First-principles data

Task: estimate the r2SCAN+rVV10 result for the reaction SnCl4(g) → SnCl3* + Cl* (dissociative adsorption) at two top atoms that face each other across a trough (bare Si and bare Si) on otherwise H-covered Si(110) (1.25 nm² cell).
Answer: length of the new Sn-Si bond in the product 2.63 Å and length of the new Cl-Si bond in the product 2.09 Å